DFT-HSE06 run on Cl2Co2O3Te [P21/m, monoclinic] finished: largest spin moment on one atom = 2.662 μB
DFT-r2SCAN run on Ti2Si [P63/mmc] finished: formation energy = -0.67 eV/atom